Calculated properties

At the HSE level, Se3S (No. 152) shows a theoretical least direct gap of 2.48 eV.
At the HSE level, Sn2O3 (No. 148) shows a theoretical least direct gap of 3.50 eV and a theoretical band gap with spin-orbit coupling of 3.20 eV.
According to HSE, Ta2Ru4CdSn (No. 123) has a theoretical least direct gap of 0.32 eV.
According to HSE, ScTa3O6 (No. 182) has a theoretical least direct gap of 2.05 eV.